compound & space group & functional & remark & energy of mixing from MgSc5Cu6 and MgSc5Ni6 in the Immm structure [meV/atom] \\
\hline
MgSc5Cu3Ni3 & Imm2 & HSEsol & doubtful: it includes the strain energy of another functional's geometry & 3.336 \\